Computed values

tetragonal intermetallic LiY₂Cu₂ (P4/mbm), at p = 8 GPa; mBEEF (remark: doubtful); density of states N(E) averaged over approximately EF ± 0.2 eV: 0.730 states/eV per atom
orthorhombic MoCr₂C (molybdenum chromium carbide) (Cmcm), +1.5% [100] uniaxial strain; TM; density of states N(E) averaged over approximately EF ± 0.2 eV: 0.737 states/eV per atom
tetragonal Ba₂OsP₂ (barium osmium phosphide) (I4/mmm); r2SCAN+SOC; density of states N(E) averaged over approximately EF ± 0.2 eV: 0.451 states/eV per atom; highest spin moment of any atom: 0.418 μ_B; largest magnitude of the atomic orbital moment μL: 0.217 μ_B
tetragonal intermetallic YPdAl₅ (P4/mmm), +0.5% [100] uniaxial strain; LDA; density of states N(E) averaged over approximately EF ± 0.2 eV: 0.318 states/eV per atom
hexagonal intermetallic Ru₉Al (P6̄m2), lattice parameters set to Ru₉Co values; BLYP; density of states N(E) averaged over approximately EF ± 0.2 eV: 0.770 states/eV per atom
cubic intermetallic MgMnRh₂ (Fm3̄m); PBEsol (remark: not the ground state); density of states N(E) averaged over approximately EF ± 0.2 eV: 1.071 states/eV per atom; mean Fermi speed: 2.293 10⁵ m/s; degree of spin polarisation around EF: 60.74 %; VRH shear modulus G: 64.51 GPa; Hill-averaged Young's modulus: 170.5 GPa; second-order elastic constant C11: 199.6 GPa
CuZnGa2 (Cmcm), -2% biaxial strain in the (010) plane; HSE12+SOC; density of states N(E) averaged over approximately EF ± 0.2 eV: 0.226 states/eV per atom; strain energy per atom: 5.715 meV atom⁻¹; mean in-plane stress (negative in compression): -2.389 GPa
hexagonal WC, +3% [112̄0] uniaxial strain; PBEsol; density of states N(E) averaged over approximately EF ± 0.2 eV: 0.153 states/eV per atom; mean Fermi speed: 5.248 10⁵ m/s; strain energy per atom: 16.09 meV atom⁻¹; uniaxial tensile stress (negative in compression): 17.03 GPa
orthorhombic intermetallic Pd₅AuBi₄ (Immm); r2SCAN; density of states N(E) averaged over approximately EF ± 0.2 eV: 0.475 states/eV per atom
SnZn4Se5 (I4/mmm); vdW-DF-C09; density of states N(E) averaged over approximately EF ± 0.2 eV: 0.182 states/eV per atom
orthorhombic Ni₂MoGe₂Si₄ (C222), lattice parameters set to Ti₂MoGe₂Si₄ values; mBEEF; density of states N(E) averaged over approximately EF ± 0.2 eV: 0.566 states/eV per atom
L12 Ni₃Sn (Pm3̄m), +2.4% [001] uniaxial strain; LAK (remark: doubtful: the average over energy may be far from the value at the Fermi level itself, and can even change the other way); density of states N(E) averaged over approximately EF ± 0.2 eV: 0.675 states/eV per atom
CdHgMgTe3 (I4mm), at 1 GPa; r2SCAN; density of states N(E) averaged over approximately EF ± 0.2 eV: 0.338 states/eV per atom
IrPtAg2Al4 (P4mm); WC; density of states N(E) averaged over approximately EF ± 0.2 eV: 0.299 states/eV per atom
rhombohedral PbSiC₂ (R3m); r2SCAN+rVV10; density of states N(E) averaged over approximately EF ± 0.2 eV: 0.233 states/eV per atom
ZrWS3Se (Pm), +3% uniaxial strain along [001]; r2SCAN+rVV10; density of states N(E) averaged over approximately EF ± 0.2 eV: 0.588 states/eV per atom; strain energy per atom: 8.112 meV atom⁻¹; uniaxial tensile stress (negative in compression): 4.122 GPa
monoclinic intermetallic CoCu₆ (C2/m); PBEsol; density of states N(E) averaged over approximately EF ± 0.2 eV: 0.583 states/eV per atom; degree of spin polarisation around EF: -41.72 %; highest spin moment of any atom: 1.421 μ_B
cubic intermetallic TaNi₇ (Fm3̄m); optB86b-vdW; density of states N(E) averaged over approximately EF ± 0.2 eV: 1.311 states/eV per atom; degree of spin polarisation around EF: -22.24 %; highest spin moment of any atom: 0.288 μ_B
tetragonal intermetallic ScNi₅In₂ (I4/mmm); r2SCAN; density of states N(E) averaged over approximately EF ± 0.2 eV: 0.627 states/eV per atom
monoclinic intermetallic CuAl₆ (C2/m), at p = 10 GPa; PBEsol; density of states N(E) averaged over approximately EF ± 0.2 eV: 0.321 states/eV per atom
orthorhombic intermetallic Pt₃Co₇ (Amm2); r2SCAN; density of states N(E) averaged over approximately EF ± 0.2 eV: 0.785 states/eV per atom; degree of spin polarisation around EF: -67.53 %; highest spin moment of any atom: 2.019 μ_B
tetragonal intermetallic LaBi (P4/mmm), lattice parameters set to LaSb values; SCAN; density of states N(E) averaged over approximately EF ± 0.2 eV: 0.370 states/eV per atom
Sc4CoAg3 (P4/mmm), +3.6% uniaxial strain along [001]; BLYP; density of states N(E) averaged over approximately EF ± 0.2 eV: 0.917 states/eV per atom; degree of spin polarisation around EF: -2.84 %; highest spin moment of any atom: 0.553 μ_B
Ni3S (C2/m), at 10 GPa; SOGGA; density of states N(E) averaged over approximately EF ± 0.2 eV: 0.868 states/eV per atom
LiNbPt2 (P4/mmm); LDA; density of states N(E) averaged over approximately EF ± 0.2 eV: 0.577 states/eV per atom; mean Fermi speed: 5.817 10⁵ m/s
hexagonal PtPd₃Ge₂ (platinum palladium germanide) (P6̄m2), lattice parameters set to PtNi₃Ge₂ values; PBEsol+SOC; density of states N(E) averaged over approximately EF ± 0.2 eV: 0.374 states/eV per atom
tetragonal Li₈Ge (lithium germanide) (I4/mmm); LDA; density of states N(E) averaged over approximately EF ± 0.2 eV: 0.320 states/eV per atom
tetragonal intermetallic Cr₃Pt₂Pd₅ (P4/mmm); r2SCAN; density of states N(E) averaged over approximately EF ± 0.2 eV: 0.964 states/eV per atom; degree of spin polarisation around EF: 56.02 %; highest spin moment of any atom: 3.304 μ_B
tetragonal intermetallic Zr₂TaMn₃ (P4/mmm); LDA; density of states N(E) averaged over approximately EF ± 0.2 eV: 0.965 states/eV per atom; highest spin moment of any atom: 0.000 μ_B
rhombohedral Hf₂AlN (hafnium aluminum nitride) (R3m); r2SCAN; density of states N(E) averaged over approximately EF ± 0.2 eV: 0.328 states/eV per atom; mean Fermi speed: 5.566 10⁵ m/s
tetragonal intermetallic In₆GaBi (P4/mmm), +3% equibiaxial strain in (100); optPBE-vdW; density of states N(E) averaged over approximately EF ± 0.2 eV: 0.453 states/eV per atom
rhombohedral Ta₂NbB₆ (tantalum niobium boride) (R3̄m); rev-vdW-DF2; density of states N(E) averaged over approximately EF ± 0.2 eV: 0.337 states/eV per atom